Simulation summary

Q: What does BLYP give for a neutral Hf vacancy in HfZr2CrN4 [I-4m2] (32-atom cell) (remark: doubtful)?
A: The net spin moment of the cell is 10.44 μB.

Task: estimate the r²SCAN result for Ba₂UMnS₄O₂ [No. 139].
Answer: magnetic moment 0.50 μB/atom

Q: What does HSE06 give for a (11-20) film of CuFeSb (about 8 Å thick, with Pd for the outermost Cu) (remark: doubtful)?
A: The work function is 4.56 eV.

Q: What does HSEsol give for a slab cut parallel to the (001) plane of Ca₃Mg₂In₂ (ca. 10 Å thick, in the ordered crystal's own setting, outermost Ca sites occupied by Sr)?
A: The theoretical band gap is 0.00 eV.

Q: What does r²SCAN give for molybdenum at the manganese position in ZrMnGe₂ [No. 129] (on 1 of 8 sublattice sites) (remark: doubtful)?
A: The density of states within about 0.4 eV of the Fermi level is 0.464 states/eV per atom, the spin polarisation near the Fermi level is 12.14 %, the net spin moment of the cell is 22.4 μB and the largest spin moment on one atom is 3.731 μB.

Q: What does LDA give for zinc at the copper position in CoCuAl₂ [No. 225] (on 1 of 8 sublattice sites)?
A: The density of states within about 0.4 eV of the Fermi level is 0.494 states/eV per atom.

Q: What does HSE06 give for LiCuAl₂Se₄ [No. 82]?
A: The theoretical widest gap near the Fermi level is 3.019 eV and the theoretical gap between filled and empty levels is 3.019 eV.

Task: estimate the r²SCAN+D3(BJ)-ATM result for the (10-10) surface of MoVC2 [P-3m1] (12.4 Å film).
Answer: work function 4.58 eV

Q: What does r²SCAN+SOC give for the neutral hafnium self-interstitial in SrHf₂N₃ [No. 71] (30 atoms per supercell)?
A: The density of states within about 0.4 eV of the Fermi level is 0.256 states/eV per atom.

Task: estimate the HSE12s result for the (010) surface of CaZnAs [No. 12] (film 6.3 angstroms in thickness) (remark: doubtful: it includes the strain energy of another functional's geometry).
Answer: surface energy 0.66 J/m2

Q: What does B3LYP give for Sr₂InGaO₅ [No. 46]?
A: The theoretical band gap is 3.41 eV.

Q: What does r²SCAN give for the (110) surface of Co₂PtNi₂Al₅ [No. 123] (film 8.0 angstroms in thickness)?
A: The density of states within about 0.2 eV of the Fermi level is 0.507 states/eV per atom.